When ordered InTe0.5S2.5 [#1] is calculated with r2SCAN+rVV10, the valence-band separation Ev1 − Ev2 is 0.12 eV. When RbPaGeO5 [#15] is calculated with DFT-r2SCAN, the valence-band separation Ev1 − Ev2 is 0.20 eV.